DFT results

formula; case; functional; remark; smallest-magnitude principal value of the ⁵⁹Co hyperfine tensor [MHz]; intermediate-magnitude principal value of the ⁵⁹Co hyperfine tensor [MHz]; largest-magnitude principal value of the ⁵⁹Co hyperfine tensor [MHz]; cobalt-59 Fermi contact coupling due to core polarisation [MHz]
c-BN; Co-on-B substitution, charge 0, spin 1, about Cs symmetry, nucleus: Co with 4 N at 1.77 to 1.79 Å, part of the defect and with the most spin; HSE06; "transition-metal guests' couplings missed their lab check; the orbital term is left out, and may be large"; 20.9; -124; -167; -185